DFT results

At the r²SCAN with HSE06 band edges level, a ScSi contact on Si (110), with H segregated at the interface (remark: this method failed its lab check) shows an n-type SBH of 0.37 eV and a p-type SBH of 0.75 eV.
At the r²SCAN+rVV10 level, TaN (10-11) [P-62m] on top of tetragonal HfO2 (100) shows a shortest interatomic distance across the interface of 1.90 Å and an interface dipole potential step ΔV of 1.27 eV.
According to a dielectric-dependent hybrid + SOC, the junction between SrxPb1−xTiO3 (x = 0.5) and SrxPb1−xHfO3 (x = 0.5) grown on NdScO3(001) (remark: this method failed a lab check: barrier for electrons) has an electron barrier from the first layer into the second layer of 1.392 eV.
According to DFT-r2SCAN, the a-ZrO2–Mo3Ir interface (remark: a learned potential made the glass; this method failed a lab check: effective work function on HfO₂) has a WF_eff of 4.043 eV.
According to a dielectric-dependent hybrid + SOC, CaSnO3/KTaO3 on CaSnO3(001) (remark: this method failed a lab check: barrier for electrons) has an electron barrier from the first layer into the second layer of -0.591 eV.
At the r²SCAN with HSE06 band edges level, the a-ZrO2–crystalline Ir3Be interface (remark: a learned potential made the glass; doubtful) shows a p-type SBH of 3.193 eV.
According to r²SCAN+rVV10, Pm-3m BaNbO3(110) on Pbcn MgTe2O5(110) has a shortest interatomic distance across the interface of 1.90 Å and an interface dipole potential step ΔV of -1.07 eV.
At the DFT-r2SCAN level, the a-Al2O3–crystalline MoAlN2 interface (remark: a learned potential made the glass) shows a work function of the separated electrode of 2.999 eV and an unrelaxed work of separation of 2.045 J/m^2.
According to r²SCAN+rVV10, ZrS (001) on top of CoSi (100) has an interfacial work of separation of 1.44 J/m^2, a shortest interatomic distance across the interface of 2.24 Å and a work function of the film minus that of the substrate of -1.30 eV.
According to r²SCAN+rVV10, NbTe2 (20-1) on top of CuAl2 (211) has an interfacial work of separation of 0.93 J/m^2, a shortest interatomic distance across the interface of 2.57 Å and a work function of the film minus that of the substrate of 0.81 eV.
At the r²SCAN+rVV10 with dielectric-dependent hybrid r²SCAN band edges level, P-4m2 InGaSb2(100) [zincblende (110)] on F-43m CdSe(110) (remark: not checked against measurements) shows a hole barrier from the film into the substrate of 1.73 eV and an electron barrier from the substrate into the film of 0.03 eV.
At the r²SCAN+rVV10 level, orthorhombic BiVO4 (010) on top of YScO3 (110) shows an interfacial work of separation of 1.37 J/m^2, a shortest interatomic distance across the interface of 2.19 Å and an interface dipole potential step ΔV of 0.32 eV.
At the DFT-r2SCAN level, an ErSb contact on Ge (110) shows a specific interfacial energy of 0.80 J/m^2.
According to r²SCAN with HSE06 band edges, a NiZn contact on 4H-SiC (000-1) (remark: this method failed its lab check) has an n-type SBH of 1.08 eV and a p-type SBH of 2.05 eV.
According to r²SCAN+rVV10 with HSE06 band edges, the Sb (0001)–YF3 (001) interface has an n-type SBH of 4.50 eV.
According to r²SCAN+rVV10, Hf5Al3N (10-10) on top of ZnGa2O4 (110) has a shortest interatomic distance across the interface of 2.03 Å and an interface dipole potential step ΔV of 0.45 eV.
At the r²SCAN+rVV10 level, SrSn (001) on top of NbO (110) shows an interfacial work of separation of 1.32 J/m^2, a shortest interatomic distance across the interface of 2.45 Å and a work function of the film minus that of the substrate of 0.89 eV.
At the r²SCAN+rVV10 with HSE06 band edges level, NbSb2 (20-1) on an InGaZnO4 (11-20) substrate (remark: this method failed a lab check: a barrier's change between two metals on one substrate) shows an n-type SBH of 0.26 eV and a p-type SBH of 2.72 eV.
According to r²SCAN+rVV10, the Sr (111)–rock salt-structured TaN (001) interface has a metal–substrate distance of 2.62 Å.
At the r²SCAN+rVV10 level, Zr2Se (010) on top of TiSe2 (0001) shows an interfacial work of separation of 2.07 J/m^2, a shortest interatomic distance across the interface of 2.62 Å and a work function of the film minus that of the substrate of -1.62 eV.
According to r²SCAN+rVV10 with HSE06 band edges, PrCd (100) on a hexagonal Si3N4 (10-10) substrate (remark: this method failed a lab check: a barrier's change between two metals on one substrate; 4f levels left out) has an n-type SBH of 3.26 eV and a p-type SBH of 2.53 eV.
At the r²SCAN with HSE06 band edges level, a Sc3Si5 contact on 4H-SiC (0001) (remark: this method failed its lab check) shows an n-type SBH of 1.30 eV and a p-type SBH of 1.84 eV.
According to r²SCAN with HSE06 band edges, Nb3Te on diamond(110) (remark: this method failed its lab check) has an n-type SBH of 4.42 eV and a p-type SBH of 0.88 eV.
At the DFT-r2SCAN level, crystalline MoTiN2 on amorphous ZrO2 (remark: a learned potential made the glass; this method failed its lab check) shows a WF_eff of 3.836 eV.
According to a dielectric-dependent hybrid + SOC, SrTiO3/LaGa0.75Y0.25O3 on LaGa0.75Y0.25O3(001) (remark: this method failed a lab check: barrier for electrons) has an electron barrier from the first layer into the second layer of 2.511 eV.
According to r²SCAN+rVV10 with HSE06 band edges, P4/nbm BaAl2Te4(100) on I4/mmm Bi2O2Se(112) has a hole barrier from the film into the substrate of -0.16 eV.
According to r²SCAN+rVV10, Fm-3m Rb2Se(110) on P-4m2 Ga2AsP(100) [zincblende (110)] has an interfacial work of separation of 0.68 J/m^2, a shortest interatomic distance across the interface of 2.46 Å and an interface dipole potential step ΔV of -2.71 eV.
According to HSE06 + SOC, Al0.6875Ga0.3125As/AlAs0.8125P0.1875 on GaAs(001) has an electron barrier from the first layer into the second layer of -0.254 eV, a hole barrier from the first layer into the second layer of 0.259 eV, a calculated E_g(first layer) of 1.954 eV and a calculated E_g(second layer) of 1.959 eV.
At the DFT-r2SCAN level, a NiGe contact on ZnS (001) shows a specific interfacial energy of 1.37 J/m^2.
According to r²SCAN+rVV10 with HSE06 band edges, P42/nmc HgI2(001) on R-3c MgCO3(10-14) has a hole barrier from the film into the substrate of 2.03 eV and an electron barrier from the substrate into the film of -3.36 eV.
At the r²SCAN+rVV10 level, the ZrC (100)/monolayer SnS junction (remark: the sheet didn't stay whole) shows an unrelaxed work of separation W_sep of 0.842 J/m^2, an interlayer spacing at the contact of 2.879 Å, a WF of the contact of 4.026 eV and a shift of the vacuum level caused by the 2D overlayer of 0.318 eV.
At the r²SCAN+rVV10 with HSE06 band edges level, a cubic ZnS (100)/SrN2O6 (100) junction shows a hole barrier from the film into the substrate of 2.66 eV and an electron barrier from the substrate into the film of 0.29 eV.